transition-state theory on rev-vdW-DF2//r2SCAN+rVV10 predicts that the ligand transfer F* + TaCl5 → Cl* + TaFCl4, which hands Cl to a top Al atom (originally bonded to 3 O and 3 F) on fluorinated α-Al2O3(0001), with 15.3 F per nm² (1.37 nm² cell) (remark: r2SCAN+rVV10 missed its lab check on barriers; a lower path may exist; a surface atom is also pulled from its site; the products lie above the transition state) has a log10 of the reaction rate per free site (s⁻¹) from the gas at 1 Torr and 150 °C of -21.8, a log10 of the reaction rate per free site (s⁻¹) from the gas at 1 Torr and 250 °C of -17.4, a log10 of the reaction rate per free site (s⁻¹) from the gas at 1 Torr and 350 °C of -14.4, a common logarithm of the elementary-step rate constant in s⁻¹ at 150 °C, referenced to the adsorbed state of -12.4, a common logarithm of the elementary-step rate constant in s⁻¹ at 250 °C, referenced to the adsorbed state of -7.6 and a common logarithm of the elementary-step rate constant in s⁻¹ at 350 °C, referenced to the adsorbed state of -4.3. transition-state theory on RPBE//r2SCAN+rVV10 predicts that the reaction O-Si(OEt)3* + H2 → O-SiH(OEt)2* + EtOH (co-reactant's ligand exchange; following O-H* + Si(OEt)4 → O-Si(OEt)3* + EtOH; the grafted Si is bonded to one O of the surface) on α-cristobalite SiO2(101) with 4.9 single silanols per nm² (1.63 nm² cell) (remark: r2SCAN+rVV10 missed its lab check on barriers) has a log10 of the reaction rate per free site (s⁻¹) from the gas phase at 1 Torr and 100 °C of -27.2, a log10 of the reaction rate per free site (s⁻¹) from the gas phase at 1 Torr and 200 °C of -20.6, a log10 of the reaction rate per free site (s⁻¹) from the gas phase at 1 Torr and 300 °C of -16.3 and a log10 of the reaction rate per free site (s⁻¹) from the gas phase at 1 Torr and 400 °C of -13.3. transition-state theory on r2SCAN+rVV10 predicts that the reaction GeH3CH3(g) → GeH2CH3* + H* (dissociative adsorption; GeH2CH3 goes to the Si rest atom and H to the Si adatom) at an adatom and the nearest rest atom (bare Si and bare Si) on adatom-reconstructed clean Si(111)-2×2 (surface supercell of 1.54 nm²) (remark: this method missed its lab check on barriers) has a log10 of the reaction rate per free site in s⁻¹ from the gas at 1 Torr and 400 °C of -1.4, a log10 of the reaction rate per free site in s⁻¹ from the gas at 1 Torr and 600 °C of -0.5, a log10 of the reaction rate per free site in s⁻¹ from the gas at 1 Torr and 800 °C of 0.1, a log10 of the reaction rate per free site in s⁻¹ from the gas at 1 Torr and 1000 °C of 0.5, a log k (base 10, s⁻¹) referenced to the adsorbed state, T = 400 °C of 6.5 and a log k (base 10, s⁻¹) referenced to the adsorbed state, T = 600 °C of 7.7. transition-state theory on HSE06-D3(BJ)//r2SCAN+rVV10 with a ωB97M-V cluster correction gives the etch step (*Ge)2GeBr2 + HBr(g) → (*Ge)GeBr3 + *GeH (HBr breaking the Ge-Ge back bond; once the site has reacted with 1 HBr) on H-terminated Ge(111) (one H per surface Ge atom) (in-plane cell area of 1.25 nm²) (remark: r2SCAN+rVV10 missed its lab check on barriers) a log10 of the reaction rate per free site in s⁻¹ from the gas phase at 1 Torr and 25 °C of -26.6, a log10 of the reaction rate per free site in s⁻¹ from the gas phase at 1 Torr and 250 °C of -13.7, a log10 of the reaction rate per free site in s⁻¹ from the gas phase at 1 Torr and 600 °C of -6.7, a decadic logarithm of the barrier-crossing rate constant in s⁻¹ from the adsorbed state at 25 °C of -20.8, a decadic logarithm of the barrier-crossing rate constant in s⁻¹ from the adsorbed state at 250 °C of -6.4 and a decadic logarithm of the barrier-crossing rate constant in s⁻¹ from the adsorbed state at 600 °C of 1.4. transition-state theory on rev-vdW-DF2//r2SCAN+rVV10 gives the reaction H2(g) + CH3* → H* + CH4(g) (exchange with a surface group; the molecule's H atom bonds to the surface group's C atom, and the rest of the molecule stays on the surface) at a surface Ga atom on otherwise clean GaAs(111)A-2×2 (neighbouring As atom carrying H, lateral cell area 1.66 nm²) (remark: not checked against measurements) a log10 of the reaction rate per free site in s⁻¹ from the gas at 1 Torr and 400 °C of -7.3, a log10 of the reaction rate per free site in s⁻¹ from the gas at 1 Torr and 550 °C of -5.4 and a log10 of the reaction rate per free site in s⁻¹ from the gas at 1 Torr and 700 °C of -4.0. transition-state theory on HSE06-D3(BJ)//r2SCAN+rVV10 with a CCSD(T) cluster correction predicts that the etch step (*Si)GeF3 + HF(g) → *SiH + GeF4(g) (HF breaking the last Ge-Si back bond; once the site has reacted with 2 HF) on Si0.5Ge0.5(100)-(2×1):H (one H per dimer atom) (at the germanium atom originally bound to fluorine at 1.73, 1.75 and 1.75 Å and to silicon at 2.39 Å, with the 2.39 Å bond being cleaved, 1.22 nm² slab model) (remark: r2SCAN+rVV10 missed its lab check on barriers; one random arrangement of the alloy) has a log10 of the reaction rate per free site in s⁻¹ from the gas phase at 1 Torr and 25 °C of -31.7, a log10 of the reaction rate per free site in s⁻¹ from the gas phase at 1 Torr and 250 °C of -16.9, a log10 of the reaction rate per free site in s⁻¹ from the gas phase at 1 Torr and 600 °C of -8.9, a decadic logarithm of the barrier-crossing rate constant in s⁻¹ from the adsorbed state at 25 °C of -27.1, a decadic logarithm of the barrier-crossing rate constant in s⁻¹ from the adsorbed state at 250 °C of -10.2 and a decadic logarithm of the barrier-crossing rate constant in s⁻¹ from the adsorbed state at 600 °C of -1.2. transition-state theory on HSE06-D3(BJ)//r2SCAN+rVV10 with a ωB97M-V cluster correction predicts that the reaction N-H* + AlMe2Cl → N-AlMe2* + HCl (first ligand exchange) on β-Si3N4(0001) with NH2 at 6.0 × 10¹⁴ cm⁻² and NH at 6.0 × 10¹⁴ cm⁻² (simulation cell of area 1.50 nm²) (remark: r2SCAN+rVV10 missed its lab check on barriers; the products lie above the transition state; the saddle may be that of another motion) has a log10 of the reaction rate per free site (s⁻¹) from the gas phase at 1 Torr and 400 °C of 0.5, a decadic logarithm of the unimolecular rate constant (s⁻¹) for reaction of the adsorbed complex at 100 °C of -10.0, a decadic logarithm of the unimolecular rate constant (s⁻¹) for reaction of the adsorbed complex at 200 °C of -5.0, a decadic logarithm of the unimolecular rate constant (s⁻¹) for reaction of the adsorbed complex at 300 °C of -1.7 and a decadic logarithm of the unimolecular rate constant (s⁻¹) for reaction of the adsorbed complex at 400 °C of 0.5. transition-state theory on r2SCAN+rVV10 gives the etch step CF3I(g) → CF3 (on 1 O and 1 Zr) + I (on 2 Zr), with the surface's O-Zr formed (CF3I breaking its C-I bond) on unmodified (001) face of monoclinic-phase ZrO2 (cell area 1.07 nm²) (remark: not checked against measurements; the surface is metastable, as it has a lower form) a log10 of the reaction rate per free site (s⁻¹) from the gas at 1 Torr and 25 °C of -15.1, a log10 of the reaction rate per free site (s⁻¹) from the gas at 1 Torr and 250 °C of -8.2, a log10 of the reaction rate per free site (s⁻¹) from the gas at 1 Torr and 600 °C of -4.3, a common logarithm of the elementary-step rate constant in s⁻¹ at 25 °C, referenced to the adsorbed state of -15.0, a common logarithm of the elementary-step rate constant in s⁻¹ at 250 °C, referenced to the adsorbed state of -3.3 and a common logarithm of the elementary-step rate constant in s⁻¹ at 600 °C, referenced to the adsorbed state of 3.0.